First-principles data

compound & system & method & remark & result \\
\hline
3C-SiC (F-43m) with Bi on 3.12% of the Si sites (1.5×10²¹ cm⁻³) & periodic array of neutral dopants, at the undoped r2SCAN lattice & r2SCAN & the same calculation in HSE06 missed its lab check & change from spin-orbit coupling in the optical effective mass (undoped host with as many electrons in rigid bands) 0.0 % \\
amorphous mixed oxide of indium, gallium and zinc in the atomic proportions 10:1:1 & O atom (bonded to 4 In at 2.15 to 2.23 Å), undefected host, quenched structure no. 1 & LAK on r2SCAN geometries & such values missed their lab check; a learned potential made the glass; the sign means little, as η is near 1 & quadrupole coupling C_Q of ¹⁷O 1.70 MHz \\
gaseous Mo(C9H15N2Si)2O2 (C9H15N2Si has SMILES Cc1cccc([N-][Si](C)(C)C)n1) & from the crystal with space group P21/c, 4 formula units per primitive cell & rev-vdW-DF2 & - & dipole moment 5.26 D; mean Mo-O bond length 1.715 Å; mean Mo-N bond length 2.224 Å \\
vacant O site near the boundary between Al2O3 and GaN(0001) & 2.7 Å inside the a-Al2O3 layer, measured from interface 1 with the Ga-face (0001) of GaN, site bonded to 3 Al atoms & HSE06 & one site in one model; one charge is only metastable; includes a wider rearrangement of the stack; the carrier is trapped on other atoms nearby; not converged with the cell's size; a lower structure may be missing; this method missed its lab check & transition level above valence band of GaN (+2/+1) 4.01 eV; transition level below conduction band of GaN (+2/+1) -0.80 eV; transition level above valence band of amorphous Al2O3 (+2/+1) 4.72 eV; transition level below conduction band of amorphous Al2O3 (+2/+1) 0.72 eV \\
a free-standing (110) film of 5 cation layers cut from rock salt (Fm-3m) GaN & bare & HSE06 on r2SCAN+rVV10 geometries & not checked against measurements & energy of the crystal that it was cut from relative to the bulk wurtzite (P63mc) phase 967.8 meV per cation \\
a free-standing (110) film of 6 cation layers cut from tetragonal (P42/nmc) ZrO2 & indexed on a 3.6 × 3.6 × 5.2 Å cell, with 2 NH3 taken up on each face per 26 Å² cell & one-shot HSE06 on r2SCAN+rVV10 orbitals and geometries & not checked against measurements; it may have no barrier to the lower form; sensitive to the arrangement of H; only metastable & change in ionisation energy from the bare film (from the bulk band edge, mean of both faces) -2.62 eV \\
wurtzite Al0.67Sc0.33N with Y on 2.08% of the cation sites & stress-free, one quasi-random Al31Sc16YN48 cell, single domain & PBEsol & the same calculation in r2SCAN+rVV10 missed its lab check & piezoelectric constant d33 32.0 pm/V; piezoelectric constant d31 -11.5 pm/V; piezoelectric constant d15 -2.7 pm/V; piezoelectric constant d33,f of a clamped film (along c) 15.15 pm/V \\
O interstitial in amorphous In-Zn-O (In:Zn = 1:3) & at a site where it rests at charge 0 as a peroxide ion, with O bonded to Zn at 2.07 Å, In at 2.28 Å, In at 2.41 Å, and O bonded to Zn at 2.05 Å, Zn at 2.10 Å, In at 2.22 Å, Fermi level at the conduction band minimum, against ½O2 & DD-PBE0 & a learned potential made the glass; not checked against measurements, and a related check on crystals missed; one site in one model; includes a lasting rearrangement of the glass & formation energy (charge 0) 0.81 eV \\
polar o-ZrO2 with 3.12% of the cations replaced by Ba and 1.56% of the O sites left vacant as compensation & (111)-oriented film at -3% epitaxial strain, biaxial, one Zr31BaO63 special quasirandom structure, uniform switching through the Pbcm phase, oxygen ions passing through the cation planes & PBEsol & the same calculation in r2SCAN+rVV10 missed its lab check; real films switch at far lower fields & intrinsic coercive field from the path's steepest slope (forward) 13.3 MV/cm; intrinsic coercive field from the path's steepest slope (backward) 15.9 MV/cm \\
cyclo[C(CH2CH3)(SiH)CHCHCHCH]* → cyclo[C(CH2CH3)(Si)CHCHCHCH]* + H* on Ni-terminated δ-Ni2Si(100) (axes b < a < c) & - & r2SCAN+rVV10//rev-vdW-DF2 & the same calculation in rev-vdW-DF2 missed its lab check & activation barrier from the adsorbed reactant 0.05 eV \\
hydroxylated monoclinic HfO2(-111), with 2.3 terminal OH and 2.3 bridging OH per nm² & O atom (in C5HF6O2; bonded to C, and to Hf of the surface; one of 2 alike) of reacted hexafluoroacetylacetone (enol) (split into C5HF6O2 (on Hf) and H (on O)), coverage 0.76 per nm² & HSE06 ΔSCF on r2SCAN+rVV10 geometries & its lab check passed, but had no case like this; other products may be lower & core-level O 1s binding energy (from the vacuum level of the adsorbate-free surface, calibrated to one measured line) 537.18 eV; core-level O 1s binding-energy shift (relative to the substrate's own line) 1.98 eV \\
overlayer of N(CH3)3 on Al-terminated NiAl(100) & lateral cell area: 1.0 nm² & rev-vdW-DF2 & not checked against measurements & mean adsorption energy per adsorbate (negative if bound) (1.0 per nm²) -1.19 eV; mean adsorption energy per adsorbate (negative if bound) (2.0 per nm²) -1.06 eV; mean adsorption energy per adsorbate (negative if bound) (3.0 per nm²) -0.94 eV \\
Ruddlesden-Popper Ca2ZrO4 & (001) film at +2% biaxial strain, space group Pbca & r2SCAN+rVV10 & not checked against measurements & effective coordination number of Zr 5.9; largest displacement of Zr from its ideal site 0.00 Å; largest displacement of O from its ideal site 0.68 Å \\
gas-phase electron-impact dissociative ionization e + Co(CO)(NO)(N2) → Co(CO)(N2)⁺ + NO + 2e & - & B2GP-PLYP-D3(BJ)//ωB97X-D3(BJ) & not checked against measurements & thermochemical threshold energy at 0 K 8.02 eV \\
surface reaction Ta(CO)3_ads → Ta(CO)2_ads + CO_ads on TaSi2(10-12), Si termination & - & rev-vdW-DF2 & - & Ta-C distance in the transition state (breaking bond) 2.73 Å; magnitude of the transition state's imaginary frequency (rigid slab) 100 cm-1; net Bader charge on the adsorbate in the transition state -0.04 e; zero-point correction to the forward barrier -0.02 eV \\
gas-phase ion-pair formation e⁻ + Ru(allyl)(CO)2 → Ru(allyl)(CO)⁻ + CO⁺ + e⁻ & - & r2SCAN-D4//ωB97X-D3(BJ) & not checked against measurements; a ground state's spin is unsure & thermochemical threshold energy at 0 K 15.06 eV \\